* interfacial Ca in the Cu(111)/N-TiN(111) coincidence interface (N-terminated TiN), 1 solute per 0.66 nm², 4:3 surface unit cell match, twist angle 30°, TiN strain -2.4% and -2.4%: DFT-r2SCAN (remark: not checked against measurements; an idealized interface, with no sites tried inside the TiN; may depend strongly on the coverage; the two sides sheared, so it depends on the coverage) free-surface segregation energy from a substitutional site in bulk Cu (negative if bound) (solute on the Cu fracture surface) -2.43 eV